First-principles data

## cyclo[CH$_{2}$CHCHCH$_{2}$CHCHCHCH] adsorbed on an Al/Cu-terminated θ-CuAl$_{2}$(101) slab
rev-vdW-DF2 results
remark: this method missed its lab check; the surface itself rearranges
chemisorption or physisorption energy (negative if bound): -1.12 eV
formation energy relative to CH$_{4}$(g) and H$_{2}$(g): 8.33 eV

## gaseous MnMe(CO)4, name: tetracarbonyl(methyl)manganese
binary-encounter-Bethe (BEB) theory on G0W0 levels//ωB97X-D3(BJ) results
remark: not checked against measurements
maximum total ionisation cross section by electron impact: 19.3 Å²
electron energy at the peak of the ionisation cross section: 92 eV